Computed values

With Tersoff (force field), we obtain for α-GaN (+1.5% (0001) biaxial strain, out-of-plane dimension fixed) an energy relative to the unstrained cell of 7.744 meV/atom and a mean in-plane stress, positive in tension of 7.034 GPa.
With DFT-PBEsol, we obtain for rock-salt HfC [#225] (under biaxial strain of -0.5% in the (001) plane) (remark: without LO-TO splitting) a highest zone-center phonon of 466 cm-1.